NbVB8 (#12) by LDA → density of states within about 0.2 eV of the Fermi energy 0.328 states/eV per atom
NbPt2Se4Te2 (C2/m), on the lattice of VPt2Se4Te2 by HSE06 → calculated VBM–CBM gap 0.00 eV
NbRuAl (#63), at the lattice parameters of ZrRuAl by r2SCAN+SOC → density of states within about 0.2 eV of the Fermi energy 0.525 states/eV per atom
AuAlS2 (Pccm) by DD-r2SCANH → calculated VBM–CBM gap 2.51 eV
ScInSe2 (P63/mmc), +2% biaxial strain in the (0001) plane, other dimensions held by r2SCAN+rVV10 → strain energy 6.625 meV/atom, average of the two in-plane principal stresses (tension taken as positive) 2.045 GPa
LaPt4Al3 (#166) by r2SCAN → lowest optical-branch frequency at the BZ center (negative for an imaginary mode) 67.43 cm⁻¹
AuGaS2 (#121) by r2SCAN → relative permittivity εr (electronic contribution, averaged over directions) 6.100, n∞ (orientational average) 2.470, signed birefringence (nε − nω) -0.094
CsVTe3 (C2221) by HSE06 → volume per atom 35.4 Å3/atom
Mg2CdZn3O6 (P3m1) by PBEsol → conduction-band effective mass 0.24 m_e
Pt2GeSi (#8) by HSE06 (remark: doubtful) → mean carrier speed at the Fermi energy 12.27 10⁵ m/s
VMoGe4 (#65) by r2SCAN → volume per atom 14.8 Å3/atom
HfTe2 (#12) by HSEsol → calculated VBM–CBM gap 0.00 eV
Cd3Hg5S6Se2 (#156) by HSE06 → formation enthalpy -0.42 eV atom⁻¹
MgCdTe2 (#115) by LDA → volume per atom 32.4 Å3/atom
TaHfMoP3 (R3) by PET-OMAD-S (machine-learned potential) → lowest optical-branch frequency at the BZ center (negative for an imaginary mode) 139.2 cm⁻¹
Sc2Rh4CuPtB2 (I4/mmm) by PBEsol → incompressibility 204 GPa